Computed values

PET-OMAD-S+D3(BJ) (machine-learned potential) run on KBaSnBiO6 in F-43m, #216, at p = 12 GPa finished: volume = 13.0 Å^3/atom
DFT-PBE run on Pr2CuO4 in I4/mmm, #139 finished: electronic density of states near the Fermi level (within about 0.2 eV) = 2.762 states/eV per atom, spin polarization ratio near the Fermi energy = 97.50 %, maximum spin magnetic moment on a single atom = 1.738 μ_B [measured: ordered moment 0.4 μB (for Cu, neutron scattering)]